{"compound": "ordered CdS₀.₅Se₀.₅", "space_group": "P3m1, no. 156", "system": "neutral S vacancy defect (Vac_{S}) (site 1 of 2), 32-atom cell", "method": "PBE0@PBE", "theoretical widest band gap in the vicinity of the Fermi level [eV]": 2.269, "theoretical occupied-unoccupied gap [eV]": 2.269}
{"compound": "Cu₂ZnSiSTe₃", "space_group": "Cm, no. 8", "system": "substitutional As impurity at the Te site (As_{Te}) (site 1 of 2), 1 in 12", "method": "r2SCAN", "theoretical widest band gap in the vicinity of the Fermi level [eV]": 0.659, "theoretical occupied-unoccupied gap [eV]": 0.000}
{"compound": "Li₃HTeO₄", "space_group": "P2₁/m, no. 11", "method": "GW (G₀W₀@r²SCAN)", "theoretical widest band gap in the vicinity of the Fermi level [eV]": 5.991, "theoretical occupied-unoccupied gap [eV]": 5.991}
{"compound": "Tl₂InBiBr₆", "space_group": "R3, no. 146", "method": "MS0", "theoretical widest band gap in the vicinity of the Fermi level [eV]": 1.741, "theoretical occupied-unoccupied gap [eV]": 1.741}
{"compound": "Mn₃WO₆", "space_group": "R3̄, no. 148", "system": "substitutional Ta impurity at the W site (Ta_{W}) (site 1 of 2), 1 in 4", "method": "LDA+U", "remark": "not the ground state", "theoretical widest band gap in the vicinity of the Fermi level [eV]": 1.282, "theoretical occupied-unoccupied gap [eV]": 0.000}
{"compound": "Ga₃Al₃N₄P₂", "space_group": "P4̄m2, no. 115", "system": "neutral N-on-P antisite defect (N_{P}), 48-atom cell", "method": "r²SCANh", "theoretical widest band gap in the vicinity of the Fermi level [eV]": 0.960, "theoretical occupied-unoccupied gap [eV]": 0.960}
{"compound": "Bi₂Si₃O₉", "space_group": "P6₃/m, no. 176", "method": "RS-DDH", "theoretical widest band gap in the vicinity of the Fermi level [eV]": 5.998, "theoretical occupied-unoccupied gap [eV]": 5.998}
{"compound": "MgZn₂S₃", "space_group": "I4̄m2, no. 119", "method": "AK13", "theoretical widest band gap in the vicinity of the Fermi level [eV]": 4.166, "theoretical occupied-unoccupied gap [eV]": 4.166}